{"formula": "titanium", "sg": "P63/mmc, no. 194", "case": "A-B-A-B sequence of close-packed steps on the (0001)-oriented surface, no reconstruction, monolayer-high", "xc": "DFT (PBEsol)", "remark": "not checked against measurements; fitted to a few narrow terraces", "prefactor A of the repulsive energy per unit length A/w² between steps a distance w apart [meV Å]": 408}